We ran full matrix elements in PBEsol, on HSE06's bands on rock-salt barium telluride (carriers: electrons) and found that its μ$_e$ from full e–ph matrix elements is 58 cm2/V·s.
When rhombohedral calcium orthotellurate in #146 (carriers: electrons) is calculated with full matrix elements in PBEsol, on HSE06's bands, the μ$_e$ from full e–ph matrix elements is 51 cm2/V·s.